r2SCAN+rVV10 gives the (100) surface plane of Zr₂BN (space group #63) (thickness t = 8.3 Å) a density of states within about 0.2 eV of the Fermi energy of 0.451 states/eV per atom.

HSEsol gives a film with its surfaces parallel to the (111) planes of YbTl₃ (~8 Å thick, outermost Tl replaced by Pb) (remark: doubtful) a density of states within about 0.2 eV of the Fermi energy of 0.550 states/eV per atom.

DFT (r2SCAN) predicts that the (101̄0) surface plane of ZrCuAl (space group #189) (thickness t = 17.0 Å) has a density of states within about 0.2 eV of the Fermi energy of 0.649 states/eV per atom.

PBEsol+SOC predicts that the (101̄0) surface plane of C14 Laves phase GdOs₂ (thickness t = 4.6 Å) has a density of states within about 0.2 eV of the Fermi energy of 1.413 states/eV per atom, a maximum local spin moment of 6.753 Bohr magnetons and a largest orbital moment magnitude on any atom of 0.073 Bohr magnetons.

DFT (r2SCAN) predicts that the (100) surface plane of LaNiAs₂ (space group #129) (thickness t = 7.9 Å) has a density of states within about 0.2 eV of the Fermi energy of 0.723 states/eV per atom.

DFT-PBEsol gives the (100) surface plane of Ag₄Cu (space group #12) (thickness t = 9.4 Å) a density of states within about 0.2 eV of the Fermi energy of 0.276 states/eV per atom.

r2SCAN+SOC gives the (110) surface plane of Hf₂AgCu (space group #99) (thickness t = 11.7 Å) a density of states within about 0.2 eV of the Fermi energy of 0.587 states/eV per atom.

DFT (r2SCAN) gives the (100) surface plane of Pt₇AlGe₂ (space group #139) (thickness t = 7.9 Å) a density of states within about 0.2 eV of the Fermi energy of 0.520 states/eV per atom.

hybrid DFT (HSE06) predicts that a (110) film of La2AuGe (about 10 Å thick (on the ordered crystal's own axes)) has a density of states within about 0.2 eV of the Fermi energy of 0.618 states/eV per atom.

HISS predicts that a (001) film of Zr3Se4 (about 12 Å thick, with Te for the outermost Se) has a density of states within about 0.2 eV of the Fermi energy of 0.243 states/eV per atom.

DFT (r2SCAN) predicts that the (112̄0) surface plane of ordered YTe₀.₅Se₀.₅ (space group #194) (thickness t = 10.2 Å) has a density of states within about 0.2 eV of the Fermi energy of 0.569 states/eV per atom.

hybrid DFT (HSE06) predicts that the (101̄0) surface plane of YPd₂Si (space group #194) (thickness t = 3.7 Å) has a density of states within about 0.2 eV of the Fermi energy of 0.351 states/eV per atom.